Simulation summary

Task: estimate the r²SCAN result for the (010) face of orthorhombic Fe3B4 (#71) (d_slab = 4.4 Å).
Answer: WF 5.20 eV

Q: What does PBEsol give for the (001) surface of La2GaTe (Cmcm) (13.1 Å film)?
A: The WF is 2.84 eV.

Task: estimate the WC result for a (001)-oriented film of CaLaSi2 (≈13-Å-thick layer, indices in the ordered crystal's lattice basis).
Answer: WF 3.76 eV

Q: What does HSE06 give for a (111)-oriented film of Sr2Rh (around 8 angstroms thick, outermost strontium swapped out for calcium) (remark: doubtful: this k-mesh is coarse for a metal)?
A: The WF is 2.73 eV.